Ta2V3Nb (R-3m) / revTPSS / density of states within about 0.2 eV of the Fermi level: 1.173 states/eV per atom
YSc2Pd3 intermetallic (P4/mmm, #123) / r2SCAN-L / density of states within about 0.2 eV of the Fermi level: 0.645 states/eV per atom
CaLa2Zn intermetallic (P4/mmm, #123), +0.8% isotropic strain within the (100) plane / DFT-r2SCAN / density of states within about 0.2 eV of the Fermi level: 1.085 states/eV per atom / mean Fermi velocity: 2.564 10⁵ m/s / energy relative to the unstrained cell: 0.565 meV/atom / mean in-plane stress, positive in tension: 0.315 GPa
B2 TiAl (Pm-3m) / DFT-PBEsol / density of states within about 0.2 eV of the Fermi level: 1.174 states/eV per atom / mean Fermi velocity: 2.703 10⁵ m/s
Zr4CdAg intermetallic (P4/mmm, #123) / rMS-RPBEl / density of states within about 0.2 eV of the Fermi level: 0.889 states/eV per atom
Zr2Si3 (Fdd2) / LDA (VWN) / density of states within about 0.2 eV of the Fermi level: 0.536 states/eV per atom
trigonal BaSi2 (P-3m1), -0.75% biaxial strain in the (10-10) plane / SOGGA / density of states within about 0.2 eV of the Fermi level: 0.396 states/eV per atom / mean Fermi velocity: 5.879 10⁵ m/s / energy relative to the unstrained cell: 1.095 meV/atom / mean in-plane stress, positive in tension: -0.902 GPa
VRuCoSi3 (vanadium ruthenium cobalt silicide) (R3m, #160), at 3 GPa / WC / density of states within about 0.2 eV of the Fermi level: 0.667 states/eV per atom
V2Co3 intermetallic (I4/mmm, #139) / DFT-r2SCAN / density of states within about 0.2 eV of the Fermi level: 0.820 states/eV per atom / spin polarisation near the Fermi level: -9.41 % / largest spin moment on one atom: 1.653 μB
Zr3PtAl3Si2 (zirconium platinum aluminum silicide) (P-62m, #189) / vdW-DF3-opt1 / density of states within about 0.2 eV of the Fermi level: 0.848 states/eV per atom
D019 Ti3Sn (P63/mmc) / optB88-vdW / density of states within about 0.2 eV of the Fermi level: 1.131 states/eV per atom
Y3Fe2Cd (P4/mmm) / DFT-HSE06 / density of states within about 0.2 eV of the Fermi level: 0.429 states/eV per atom / spin polarisation near the Fermi level: 18.24 % / largest spin moment on one atom: 3.434 μB
Nb5Mo3 intermetallic (Pmm2, #25) / DFT-r2SCAN / density of states within about 0.2 eV of the Fermi level: 0.746 states/eV per atom
W2Nb intermetallic (Cmcm, #63), -1.2% isotropic strain within the (100) plane / rMS-RPBEl / density of states within about 0.2 eV of the Fermi level: 0.403 states/eV per atom
Zr4In3 intermetallic (P6/mmm, #191) / WC / density of states within about 0.2 eV of the Fermi level: 0.409 states/eV per atom
HfCoGe2 (hafnium cobalt germanide) (P4/nmm, #129), +4.5% (110) biaxial strain, out-of-plane dimension fixed / mBEEF / density of states within about 0.2 eV of the Fermi level: 0.441 states/eV per atom
Mn4Pd4Ge (manganese palladium germanide) (I4/mmm, #139), in the unit cell of Ag4Pd4Ge / WC / density of states within about 0.2 eV of the Fermi level: 0.669 states/eV per atom / spin polarisation near the Fermi level: -38.18 % / largest spin moment on one atom: 3.871 μB
TbRu2B2 (terbium ruthenium boride) (I4/mmm, #139), ε_[110] = -0.5%, uniaxial / HSEsol / density of states within about 0.2 eV of the Fermi level: 0.252 states/eV per atom / spin polarisation near the Fermi level: 9.48 % / largest spin moment on one atom: 6.050 μB
ZnPd3 intermetallic (I4/mmm, #139) / DFT-PBEsol / density of states within about 0.2 eV of the Fermi level: 0.859 states/eV per atom / mean Fermi velocity: 2.724 10⁵ m/s
ordered In0.4Al0.6Sb (R-3m, #166) / DFT-r2SCAN / density of states within about 0.2 eV of the Fermi level: 0.578 states/eV per atom
LiSrZnF6 (lithium strontium zinc fluoride) (P312, #149), +0.75% isotropic strain within the (0001) plane / DFT-HSE06 / density of states within about 0.2 eV of the Fermi level: 0.928 states/eV per atom / energy relative to the unstrained cell: 0.406 meV/atom / mean in-plane stress, positive in tension: 0.598 GPa
NbPt2S2Se4 (P3m1) / vdW-DF2 / density of states within about 0.2 eV of the Fermi level: 0.324 states/eV per atom
IrAl3 intermetallic (P2/c, #13) / DFT-PBEsol / density of states within about 0.2 eV of the Fermi level: 0.286 states/eV per atom
B20 AlPt (P213, #198), ε_[111] = +1.2%, uniaxial / DFT (LDA) / density of states within about 0.2 eV of the Fermi level: 0.210 states/eV per atom
Zr2CO (R-3m, #166), ε_[0001] = +1%, uniaxial / DFT-HSE06 / density of states within about 0.2 eV of the Fermi level: 0.233 states/eV per atom / mean Fermi velocity: 7.297 10⁵ m/s / energy relative to the unstrained cell: 1.075 meV/atom / uniaxial stress, positive in tension: 2.824 GPa
Au3Al intermetallic (P63/mmc, #194) / DFT-HSE06 / density of states within about 0.2 eV of the Fermi level: 0.283 states/eV per atom
TaPt (Pmma), +2% uniaxial strain along [001] / vdW-DF2 / density of states within about 0.2 eV of the Fermi level: 1.011 states/eV per atom / mean Fermi velocity: 3.418 10⁵ m/s / energy relative to the unstrained cell: 5.305 meV/atom / uniaxial stress, positive in tension: 4.545 GPa
ordered Mg0.25Hg0.75O (Pmmm, #47) / DFT-r2SCAN / density of states within about 0.2 eV of the Fermi level: 0.195 states/eV per atom
MgMoRh2 intermetallic (P4/mmm, #123) / DFT-HSE06 / density of states within about 0.2 eV of the Fermi level: 0.538 states/eV per atom
Mg3Ag2In intermetallic (P4/mmm, #123) / DFT-PBEsol / density of states within about 0.2 eV of the Fermi level: 0.281 states/eV per atom
ZrTiPt intermetallic (Imma, #74) / revTPSS / density of states within about 0.2 eV of the Fermi level: 0.964 states/eV per atom
CaPdTe (calcium palladium telluride) (P-6m2, #187) / DFT-HSE06 / density of states within about 0.2 eV of the Fermi level: 0.139 states/eV per atom